First-principles data

HSE06 gives Si(110) with a cubic ZnS(110) overlayer (remark: this method missed its lab check) a conduction band offset ΔEc (positive if lower in Si) of 0.62 eV.
r²SCAN+rVV10 gives P63/mmc BN(0001) on I4/mmm KrF2(211) an interface separation energy of 0.20 J/m², a shortest interfacial contact distance of 1.43 Å and an interface dipole barrier of -0.79 eV.
r²SCAN+rVV10 with HSE06 band edges gives hexagonal GaN(10-10) with an YScO3(110) overlayer a valence band offset ΔEv (positive if lower in GaN) of -1.20 eV and a conduction band offset ΔEc (positive if lower in GaN) of 1.90 eV.
r²SCAN+rVV10 predicts that PrSF(001) on LaOF(001) has an interface separation energy of 1.69 J/m², a shortest interfacial contact distance of 2.32 Å and an interface dipole barrier of 0.39 eV.